1. BaMgGe [P2_13]: DFT (r2SCAN) 5p-projected electron count per Ba site in the occupied bands 6.0, centre of gravity of the occupied Ba 5p states with respect to the top of the valence band -13.69 eV, 4s-projected electron count per Ge site in the occupied bands 1.7, centre of gravity of the occupied Ge 4s states with respect to the top of the valence band -7.62 eV, 4p-projected electron count per Ge site in the occupied bands 4.4, centre of gravity of the occupied Ge 4p states with respect to the top of the valence band -1.28 eV
2. RaY2CoO5 [Immm]: r²SCAN+U formation energy -3.10 eV per atom